Simulation summary

formula; system; functional; remark; C_Q(¹⁷O) [MHz]
InGaZnO4 (amorphous, low density, 5.53 g/cm³); "O atom (bonded to 2 Ga and 1 Zn; 3.26 Å from the defect) at an O vacancy (charge +2; the missing O was bonded to 1 In, 2 Ga and 1 Zn; nearest metals In at 2.4 Å, Ga at 2.5 Å, Zn at 2.5 Å, Ga at 2.7 Å and Ga at 3.3 Å)"; HSE06 on r²SCAN geometries; "such values missed their lab check; a learned potential made the glass"; 5.57